DFT results

formula & symmetry & case & method & remark & result \\
\hline
TiTaVCo$_{3}$Ge$_{2}$Bi & Cm, No. 8 & - & DFT-r2SCAN & - & formation energy -0.31 eV/atom \\
ZnGa$_{2}$P$_{2}$S & Pmn2$_{1}$, No. 31 & carriers: holes & DFT-HSE06 & - & hole mass in HSE06, in the lightest direction 0.15 mₑ; density-of-states mass of the holes in HSE06 0.95 mₑ; assured density-of-states mass of the holes in HSE06 0.95 mₑ; complexity factor of the holes in HSE06 4.6; assured complexity factor of the holes in HSE06 4.6; least vertical distance from the holes' band to the next, near its edge, in HSE06 0.15 eV \\
AgRe8Te8Se8Cl31 & P1 & - & HSE06+D3 & - & formation energy -0.64 eV/atom \\
Rh4CdZnTe2 & I4/mmm & - & DFT-r2SCAN & - & formation energy -0.24 eV/atom \\
Zr$_{2}$N$_{2}$Po & P2$_{1}$/m, No. 11 & - & r2SCAN+rVV10 & - & net magnetic moment 0.00 μB/atom \\
Mg8Si7PoF48 & R-3 & - & DFT-HSE06 & - & volume 12.3 Å³/atom \\
(111)-oriented Li$_{3}$GdN$_{2}$ surface & Ia-3, No. 206 & - & DFT-r2SCAN & - & ionization energy 2.33 eV \\
hexagonal Laves phase Mn$_{2}$Co$_{3}$Ge & - & - & DFT-r2SCAN & - & net magnetic moment 2.13 μB/atom \\
Ti$_{7}$MoN$_{8}$ & P6$_{3}$/mmc, No. 194 & - & DFT-r2SCAN & - & bulk modulus 302 GPa \\
KSr2Ta4Ru8Sn4 & P4/mmm & - & r2SCAN+rVV10 & - & shear modulus 35 GPa; Young's modulus 86 GPa \\
Cr$_{2}$AuB$_{2}$ & I-4m2, No. 119 & - & DFT-r2SCAN & - & formation energy -0.25 eV/atom \\
LaOSe & I4/mmm, No. 139 & - & DFT-HSE06 & - & volume 22.2 Å³/atom \\
Rb$_{3}$GdMgHfO$_{6}$ & C2, No. 5 & - & an estimate of Ce³⁺'s light (r2SCAN+U ΔSCF and a learned potential's force constants, scaled to measurement) & - & estimated energy of Ce³⁺'s 5d-4f emission 1.75 eV \\
LiTlBa2Mg4Cr2O8(PO4)4 & R3 & - & DFT-r2SCAN & - & bulk modulus 52 GPa \\
Li$_{2}$Ba$_{2}$Mg$_{2}$Al$_{2}$GeSiN$_{8}$ & C2, No. 5 & - & PBEsol, at the ground state's structure & - & estimated depth of Ce³⁺'s 5d level below the conduction band 0.85 eV \\
Mn$_{2}$FeAl & Imm2, No. 44 & - & DFT-r2SCAN & - & volume 12.9 Å³/atom \\
Na$_{2}$CdOsN$_{4}$ & I-42m, No. 121 & - & DFT-r2SCAN & - & net magnetic moment 0.00 μB/atom \\
Ni5Zn3Ga2 & R-3m & - & DFT-r2SCAN & - & density 8.93 g/cm³; energy above competing phases 7 meV/atom; cohesive energy 3.65 eV/atom; states at Fermi level 0.53 per eV per atom \\
CaRh$_{2}$Si$_{2}$ & I4/mmm, No. 139 & elements: metals & DFT-r2SCAN & - & energy of the cheapest swap of two unlike atoms 3.60 eV \\
Zr$_{5}$Pb$_{3}$ & P6$_{3}$/mcm, No. 193 & - & r2SCAN+rVV10 & - & density 9.58 g/cm³; cohesive energy 5.30 eV/atom; states at Fermi level 0.544 per eV per atom \\
Th$_{3}$ZrNi$_{4}$ & Pmm2, No. 25 & - & DFT-r2SCAN & - & root-mean-square Fermi velocity 3.48 10⁵ m/s; plasma frequency along a 3.87 eV; plasma frequency along b 3.15 eV; plasma frequency along c 2.61 eV \\
CsMgAlH$_{6}$ & Imma, No. 74 & - & DFT-r2SCAN & - & net magnetic moment 0.00 μB/atom \\
(0001)-oriented Ti$_{12}$Ga$_{4}$Sn$_{3}$C$_{8}$ surface & R3m, No. 160 & - & DFT-PBEsol & - & surface energy 0.66 J/m2 \\
YRu$_{2}$Zn$_{20}$ & Fd-3m, No. 227 & - & DFT-r2SCAN & - & volume 15.1 Å³/atom \\
Ta$_{3}$W$_{5}$Pt & P4/nmm, No. 129 & - & DFT-r2SCAN & - & density 18.56 g/cm³; energy above competing phases 15 meV/atom; cohesive energy 7.93 eV/atom; states at Fermi level 0.34 per eV per atom \\
BaTaO$_{2}$N (barium tantalum oxynitride) & Cmc2$_{1}$, No. 36 & - & r2SCAN+rVV10 & - & formation energy -2.66 eV/atom \\
EuMg8Hg23Te32 & P-42m & - & DFT-HSE06 & - & calculated band gap 0.83 eV \\
(001)-oriented Ta$_{3}$Ir$_{4}$Al$_{2}$Sb$_{3}$ surface & P4/mmm, No. 123 & - & r2SCAN+rVV10 & - & surface energy 0.72 J/m2 \\
Sr$_{5}$Si$_{3}$F & I4/mcm, No. 140 & - & DFT-r2SCAN & - & volume 28.5 Å³/atom \\
Cu$_{14}$Ni$_{2}$Te$_{15}$ & Pm, No. 6 & - & DFT-r2SCAN & - & largest atomic moment 0.66 μB; magnetisation 0.00 T; size of the spin polarisation at Fermi level 0.00 %; lead of parallel spins over the best other order -6 meV per magnetic atom \\
Cd$_{23}$PtSe$_{24}$ & C2/m, No. 12 & - & DFT-HSE06 & - & formation energy -0.59 eV/atom \\
LiCa$_{5}$V$_{3}$O$_{9}$ & C2/m, No. 12 & - & DFT-HSE06 & the magnetic order is undecided & largest atomic moment 2.22 μB; magnetisation 0.11 T; lead of parallel spins over the best other order -77 meV per magnetic atom \\